Simulation summary

When the band of the rock of CH3 bonded to N (mixed with the antisymmetric N-C stretch of CH3 bonded to N; the 2nd highest in wavenumber of 3 such; one mode per cell) at the reacting site before the step O-Hf(C5H5)(NMe2)(OH)* + H2O → O-Hf(C5H5)(OH)2* + HNMe2 (earlier: HfCp(NMe2)3 binds at O-H and loses NMe2 as HNMe2, then H2O replaces the grafted group's NMe2 with OH, releasing HNMe2) on α-cristobalite SiO₂(101) surface with 4.9 single silanol groups per nm² (slab model with a cell area of 1.6 nm²) is calculated with GGA-PBEsol (remark: such values missed their lab check in r2SCAN+rVV10), the band position (harmonic approximation) is 1106 cm-1.